{"compound": "GeZrO4", "space_group": "Pmmn", "method": "DFT (PBEsol)", "remark": "doubtful: it includes the strain energy of another functional's geometry", "formation energy per atom [eV per atom]": -2.38}
{"compound": "NiO", "space_group": "P4/nmm", "method": "rev-vdW-DF2", "crystallographic density D_x [g/cc]": 5.981, "average nearest-neighbor distance ⟨d_NN⟩ [Å]": 1.901, "lattice constant a [Å]": 3.718, "lattice constant c [Å]": 3.001, "mean Ni-site bond distance (CN = 4) [Å]": 1.901, "measured": "NiO (Fm-3m): density = 6.69 g/cm³ (293 K)"}